{"compound": "gas-phase dissociation AlMe(NCO) → Al(NCO) + CH3", "method": "ωB97M-V//ωB97X-D3(BJ)", "remark": "not checked against measurements", "bond dissociation energy at 0 K [eV]": 1.39}
{"compound": "splitting of a free MoCl₄(NH₂) molecule into neutral MoCl₃(NH₂) and Cl fragments", "method": "CCSD(T)//ωB97X-D3(BJ)", "remark": "not checked against measurements; some of this molecule's thresholds have a large triples correction", "bond dissociation energy at 0 K [eV]": 2.51}
{"compound": "gas-phase dissociation IrCp(py) → Ir(py) + Cp", "system": "py: pyridine", "method": "r2SCAN-D4//ωB97X-D3(BJ)", "remark": "not checked against measurements", "bond dissociation energy at 0 K [eV]": 4.86}
{"compound": "gas-phase dissociation FeCpCl(CO) → FeCpCl + CO", "method": "r2SCAN-D4//ωB97X-D3(BJ)", "remark": "not checked against measurements; a ground state's spin is unsure", "bond dissociation energy at 0 K [eV]": 0.99}
{"compound": "the gas-phase dissociation Ru(NH2)2 → Ru(NH2) + NH2", "method": "ωB97M-V//ωB97X-D3(BJ)", "remark": "not checked against measurements; a ground state's spin is unsure", "bond dissociation energy at 0 K [eV]": 3.09}
{"compound": "gas-phase dissociation Si(iBu)F2 → Si(iBu)F + F", "method": "r2SCAN-D4//ωB97X-D3(BJ)", "remark": "not checked against measurements", "bond dissociation energy at 0 K [eV]": 5.46}
{"compound": "the gas-phase dissociation Ge(O)Me2 → Ge(O)Me + CH3", "method": "B2GP-PLYP-D3(BJ)//ωB97X-D3(BJ)", "remark": "not checked against measurements", "bond dissociation energy at 0 K [eV]": 2.89}
{"compound": "gas-phase dissociation GeMe3(NEtMe) → GeMe2(NEtMe) + CH3", "method": "PBE0-D3(BJ)//ωB97X-D3(BJ)", "remark": "not checked against measurements", "bond dissociation energy at 0 K [eV]": 3.16}
{"compound": "the gas-phase dissociation CoBr(CO)3 → Co(CO)3 + Br", "method": "PBE0-D3(BJ)//ωB97X-D3(BJ)", "remark": "not checked against measurements; a ground state's spin is unsure", "bond dissociation energy at 0 K [eV]": 2.97}
{"compound": "gas-phase dissociation GaMe(OEt) → Ga(OEt) + CH3", "method": "r2SCAN-D4//ωB97X-D3(BJ)", "remark": "not checked against measurements", "bond dissociation energy at 0 K [eV]": 0.91}
{"compound": "gas-phase dissociation EtCOMe → CH3CH2CO + CH3", "system": "parent molecule: 2-butanone", "method": "ωB97M-V//ωB97X-D3(BJ)", "remark": "not checked against measurements", "bond dissociation energy at 0 K [eV]": 3.59}
{"compound": "loss of SH from V(SH)₄ to give V(SH)₃ in the gas phase", "method": "B2GP-PLYP-D3(BJ)//ωB97X-D3(BJ)", "remark": "not checked against measurements", "bond dissociation energy at 0 K [eV]": 3.07}
{"compound": "splitting of a free AlF₃(CO) molecule into neutral AlF₂(CO) and F fragments", "method": "r2SCAN-D4//ωB97X-D3(BJ)", "remark": "not checked against measurements", "bond dissociation energy at 0 K [eV]": 6.55}
{"compound": "gas-phase dissociation YH(OEt)2 → YH(OEt) + OEt", "method": "r2SCAN-D4//ωB97X-D3(BJ)", "remark": "not checked against measurements; a structure keeps a stray imaginary mode", "bond dissociation energy at 0 K [eV]": 4.65}
{"compound": "gas-phase dissociation InH3(SMe2) → InH2(SMe2) + H", "method": "B2GP-PLYP-D3(BJ)//ωB97X-D3(BJ)", "remark": "not checked against measurements", "bond dissociation energy at 0 K [eV]": 3.05}
{"compound": "gas-phase dissociation borazine → H5B3N3 (SMILES [B]1NBNBN1) + H", "method": "CCSD(T)//ωB97X-D3(BJ)", "remark": "not checked against measurements", "bond dissociation energy at 0 K [eV]": 4.60}